First-principles data

formula, space group, case, method, remark, result
B-substituted wurtzite GaN (12.5% cation-site substitution), -, "no applied stress, one SQS realization with cell contents Ga42B6N48", DFT-LDA, not checked against measurements, basal-plane static dielectric constant at fixed strain 9.94; static dielectric tensor component ε_33 at fixed strain 11.13
m-HfO2, -, "oxygen–hafnium divacancy, lowest-energy configuration for each charge state", DD-r²SCAN, not checked against measurements, "charge-state -2 relaxation volume, Fermi level pinned to the valence band edge 5.6 Å^3; trace of the relaxation volume tensor for q = -2, E_F at the CBM 3.1 Å^3; slope of defect formation energy vs. (001) biaxial tensile strain, charge state -2, Fermi level at VBM -118 meV/%; formation energy change per unit tensile strain under [100] uniaxial stress, q = -2, E_F at the valence band maximum -106 meV/%"
a-InGaO (In:Ga = 1:5), -, "O atom (bonded to 1 In and 2 Ga; to 3 Ga without the defect; 4.00 Å from the defect) at interstitial H (charge -1; as a hydroxyl; nearest metals Ga at 2.5 Å, Ga at 2.5 Å, Ga at 2.7 Å, Ga at 3.0 Å and Ga at 3.1 Å)", HSE06 on r²SCAN geometries, "such values missed their lab check; a learned potential made the glass; metals trap two of the electrons, and in HSE06 such forms are almost never as stable as charge +1; includes a lasting rearrangement of the glass", ¹⁷O quadrupolar coupling constant C_Q -4.34 MHz
CH3C(CH2)O* + O* → CH2C(CH2)O* + OH* on Ru(10-15), -, -, RPBE//rev-vdW-DF2, not checked against measurements, ΔE of reaction with adsorbates at infinite separation 0.25 eV
"freestanding (111)-oriented Hf0.5Zr0.5O2 thin film 5 cation layers thick, cut from the ferroelectric orthorhombic Pca2_1 phase", -, "polar axis c, Hf and Zr in alternate planes, at -3% biaxial strain, with 1 × (OH⁻ added on the positive face and H⁺ added on the negative face) per 43 Å² cell", r²SCAN+rVV10, not checked against measurements, ⟨d(M–OH)⟩ for μ_2-OH on the P+ face 2.22 Å; mean Bader charge on OH bonded to 2 cations at the positive polar face -0.69 e
the reaction TaNBr3* + H* → TaNBr2* + HBr* on N-terminated ε-TaN(10-11), -, -, r²SCAN+rVV10//rev-vdW-DF2, this method puts whole depositions too far uphill, ΔE of reaction with adsorbates at infinite separation 2.18 eV
atomic F on Rh(111), -, -, RPBE//rev-vdW-DF2, the same calculation in rev-vdW-DF2 missed its lab check, "surface binding energy of the adsorbate, E_b (negative if bound) -3.23 eV; formation energy ΔE_f with respect to gaseous HF and H2 0.46 eV"
"In-Ga-Zn oxide (amorphous, 5:1:6 metal atomic ratio)", -, "In atom (bonded to 5 O; 2.94 Å from the defect) at interstitial H (charge -1; as a hydroxyl; nearest metals In at 2.2 Å, Zn at 2.4 Å, Zn at 2.5 Å, In at 2.5 Å and In at 2.9 Å)", LAK on r²SCAN geometries, "such values missed their lab check, which had only other elements; a learned potential made the glass; metals trap two of the electrons, and in HSE06 such forms are almost never as stable as charge +1; includes a lasting rearrangement of the glass", indium-115 quadrupolar coupling C_Q -120 MHz
gaseous 2-butyne, -, "C atom (bonded to 2 C; one of 2 alike), molecule in isolation", PBEsol ΔSCF on r²SCAN+rVV10 geometries, -, C 1s XPS binding energy on the vacuum scale with single-line experimental calibration 290.21 eV; carbon 1s core-electron binding energy shift (ΔCEBE) from C bonded to 4 H in gaseous CH4 -0.63 eV
one Cu atom on free-standing monolayer 1H-MoS2 with Re in place of one Mo, -, -, r²SCAN+rVV10, not checked against measurements; assumes that the spin changes freely, "E_b for penetration through the sheet, from the landing site 3.31 eV"
silicon vacancy close to the Si(001)/Si3N4 interface, -, "9.3 Å into the Si from interface 2, at a site bonded to 4 Si", hybrid DFT (HSE06), one site in one model; shallow levels aren't counted; a nearby site is lower; a lower state of another sort isn't counted; the defect moves or rebonds away from this site, stable charge state at the Si VBM 2 e; thermodynamically stable charge state for E_F at the Si CBM -2 e
CuAl, C2/m, "native Al interstitial, lattice parameter β = 125 deg", PBEsol + transition-state theory with r²SCAN vibrations, the same calculation in r2SCAN missed its lab check on diffusion in compounds; its lowest form is Al on Cu's site plus Cu interstitial; the path runs obliquely to this direction, base-10 logarithm of the a-axis defect diffusivity in cm²/s at 300 °C -11.2